Simulation summary

orthorhombic La3B2N4 [Immm] by DFT-r2SCAN (remark: metallic, and in good metals electrons carry most of the heat) => Wiedemann–Franz estimate of κ_e at T = 300 K 23 W/mK, ratio of bulk modulus to shear modulus 1.83, longitudinal wave velocity 6.23 km/s, transverse speed of sound 3.51 km/s, mean sound velocity v_m 3.90 km/s, Θ_D 479 K, lower limit of lattice thermal conductivity 1.3 W/mK
orthorhombic TiCoCu [Cmcm] by DFT-r2SCAN => spectral width of the indefinite-permittivity range 0.00 eV, average interband ε₂ between 800 and 2500 nm 45
monoclinic Y2WCrSi2C [Cm] by DFT-r2SCAN => saturation magnetization 0.067 T, Fermi-level spin polarization -16 %
tetragonal LaCoRhAs2 [P4/nmm] by DFT-r2SCAN => imaginary dielectric function ε_2 (interband only) at 3 eV 12, imaginary dielectric function ε_2 (interband only) at 5 eV 9.6